{"formula": "α-cristobalite SiO₂(101) surface with 4.9 single silanol groups per nm²", "case": "C atom (in C7H11Ru; bonded to 3 H and C; one of 2 alike) of the adsorbed product of the step O-H* + Ru(EtCp)(dmpd) → O-Ru(dmpd)* + EtCpH (dmpd = 2,4-dimethylpentadienyl), coverage 0.61 per nm²", "xc": "r²SCAN on r²SCAN+rVV10 geometries", "remark": "the product may have lower forms", "Bader charge of C (ground state) [e]": 0.07, "Bader charge of C (with the core hole, counting its charge) [e]": -1.10, "adsorbate's gain of Bader electrons with the core hole (which overstates the charge transfer)": 0.11, "range of the initial-state C 1s shifts over the like atoms (highest less lowest) [eV]": 0.09}
{"formula": "bare m-HfO₂(1̄11) surface", "case": "C atom (bonded to 3 H and C) of intact adsorbed EtOH, coverage 0.76 per nm²", "xc": "r²SCAN on r²SCAN+rVV10 geometries", "Bader charge of C (ground state) [e]": 0.04, "Bader charge of C (with the core hole, counting its charge) [e]": -1.08, "adsorbate's gain of Bader electrons with the core hole (which overstates the charge transfer)": 0.10}
{"formula": "Ru(0001) slab with an ordered (2×2) overlayer of O adatoms in threefold hcp positions (¼ monolayer)", "case": "C atom (bonded to 3 H and C; 5.5 Å above the adsorbate-free surface's top heavy atom; one of 3 alike) of intact adsorbed Si(OEt)4, coverage 0.99 per nm²", "xc": "r²SCAN on r²SCAN+rVV10 geometries", "remark": "the hole is probably overscreened in this small cell; a charge-transfer final state, so the main line may lie higher", "Bader charge of C (with the core hole, counting its charge) [e]": -1.19, "adsorbate's gain of Bader electrons with the core hole (which overstates the charge transfer)": 0.66}
{"formula": "hydrogen-passivated Si(100)-2×1 surface with a single H on every dimer atom", "case": "C atom (in C5H5Ru; bonded to H, 2 C and Ru; one of 5 alike) of the adsorbed product of the step Si-H* + RuCp2 → Si-Ru(C5H5)* + CpH, coverage 0.85 per nm²", "xc": "r²SCAN on r²SCAN+rVV10 geometries", "remark": "the product may have lower forms; less sure, as electrons probably drifted into a level that the hole pulls down", "Bader charge of C (with the core hole, counting its charge) [e]": -1.20, "adsorbate's gain of Bader electrons with the core hole (which overstates the charge transfer)": 0.54}
{"formula": "0.5 ML O(3-fold hollow)/Mo(110)-(2×1)", "case": "C atom (bonded to 3 H and C; 2.5 Å above the adsorbate-free surface's top heavy atom) of intact adsorbed acetylacetone (enol), coverage 0.89 per nm²", "xc": "r²SCAN on r²SCAN+rVV10 geometries", "remark": "at best metastable, as a reacted form is lower", "Bader charge of C (ground state) [e]": 0.05, "Bader charge of C (with the core hole, counting its charge) [e]": -1.13, "adsorbate's gain of Bader electrons with the core hole (which overstates the charge transfer)": 0.62}
{"formula": "β-Si₃N₄(0001) (6.0 NH₂/nm², 6.0 NH/nm²)", "case": "C atom (in C6H18HfN3; bonded to 3 H and C; one of 2 alike) of the adsorbed product of the step N-Hf(NEtMe)3* + NH3 → N-Hf(NH2)(NEtMe)2* + HNEtMe (earlier: Hf(NEtMe)4 binds at N-H and loses NEtMe as HNEtMe), coverage 0.67 per nm²", "xc": "r²SCAN on r²SCAN+rVV10 geometries", "remark": "the product may have lower forms", "Bader charge of C (ground state) [e]": 0.04, "Bader charge of C (with the core hole, counting its charge) [e]": -1.09, "adsorbate's gain of Bader electrons with the core hole (which overstates the charge transfer)": 0.09}
{"formula": "Ir(111)-(2×2)-O (θ = 1/4, fcc sites)", "case": "C atom (bonded to 3 H and C; one of 3 alike) of intact adsorbed dicobalt hexacarbonyl tert-butylacetylene, coverage 0.98 per nm²", "xc": "r²SCAN on r²SCAN+rVV10 geometries", "remark": "at best metastable, as a reacted form is lower", "Bader charge of C (ground state) [e]": 0.01, "Bader charge of C (with the core hole, counting its charge) [e]": -1.10, "adsorbate's gain of Bader electrons with the core hole (which overstates the charge transfer)": 0.53, "range of the initial-state C 1s shifts over the like atoms (highest less lowest) [eV]": 0.23}
{"formula": "clean α-Al₂O₃(0001)", "case": "C atom (bonded to 3 H and Si; one of 6 alike) of intact adsorbed SiMe3(NHSiMe3), coverage 0.73 per nm²", "xc": "r²SCAN on r²SCAN+rVV10 geometries", "Bader charge of C (ground state) [e]": -0.82, "Bader charge of C (with the core hole, counting its charge) [e]": -1.45, "adsorbate's gain of Bader electrons with the core hole (which overstates the charge transfer)": 0.09, "range of the initial-state C 1s shifts over the like atoms (highest less lowest) [eV]": 0.58}